compound & space group & theory & remark & alloy formation enthalpy from the P3221 parent compounds TiO$_2$ and GeO$_2$ [meV per atom] \\
\hline
TiGe2O6 & C2 & LAK & doubtful: it includes the strain energy of another functional's geometry & -3.123 \\